{"formula": "Mo3Si", "sg": "Pm-3n, No. 223", "case": "freestanding nanowire (growth direction [111], diameter 0.59 nm), 16 atoms/cell, cell formula Mo12Si4", "xc": "PBEsol on rescaled r2SCAN geometries", "remark": "functionals differ widely on its moments", "maximum atomic magnetic moment [Bohr magnetons]": 0.00}
{"formula": "Os2Al3", "sg": "I4/mmm, No. 139", "case": "unsupported (110) film with a thickness of 0.22 nm, made, thickness of 1 atomic plane", "xc": "RPBE on rescaled r2SCAN geometries", "maximum atomic magnetic moment [Bohr magnetons]": 1.00, "lowest site magnetic moment (largest moment taken as positive) [Bohr magnetons]": 0.00, "sum of local magnetic moments per 5-atom cell [Bohr magnetons]": 1.99}
{"formula": "HfN", "sg": "Fm-3m, No. 225", "case": "unsupported (111) film with a thickness of 0.65 nm, made, 5 atomic planes thick, hafnium outermost on each side", "xc": "r2SCAN meta-GGA", "remark": "magnetic here, unlike the bulk, perhaps spuriously", "maximum atomic magnetic moment [Bohr magnetons]": 0.45, "lowest site magnetic moment (largest moment taken as positive) [Bohr magnetons]": -0.04, "sum of local magnetic moments per 5-atom cell [Bohr magnetons]": 0.88}
{"formula": "TiSi2", "sg": "Cmcm, No. 63", "case": "freestanding nanowire (growth direction [100], diameter 0.78 nm), 12 atoms/cell, cell formula Ti4Si8", "xc": "r2SCAN meta-GGA", "remark": "magnetic here, unlike the bulk, perhaps spuriously", "maximum atomic magnetic moment [Bohr magnetons]": 0.89, "lowest site magnetic moment (largest moment taken as positive) [Bohr magnetons]": -0.34, "sum of local magnetic moments per 12-atom cell [Bohr magnetons]": 0.18}
{"formula": "Ni", "sg": "Fm-3m, No. 225", "case": "unsupported (111) film with a thickness of 1.4 nm, made, thickness of 7 atomic planes", "xc": "RPBE on rescaled PBEsol geometries", "maximum atomic magnetic moment [Bohr magnetons]": 0.70, "lowest site magnetic moment (largest moment taken as positive) [Bohr magnetons]": 0.65, "sum of local magnetic moments per 7-atom cell [Bohr magnetons]": 4.77}
{"formula": "Rh", "sg": "Fm-3m, No. 225", "case": "unsupported (110) film with a thickness of 1.21 nm, made, 9-atomic-layer slab, ordered F adsorption on the top side at a coverage of 9.8 × 10¹⁴ atoms/cm²", "xc": "RPBE on rescaled r2SCAN geometries", "remark": "functionals differ widely on its moments", "maximum atomic magnetic moment [Bohr magnetons]": 0.00}